formula	space group	method	remark	density of states within about 0.4 eV of the Fermi energy [states/eV per atom]
tetragonal SrAl4	I4/mmm	RPBE	-	0.286
monoclinic CuAlSiSe4	C2	r2SCAN	doubtful	0.247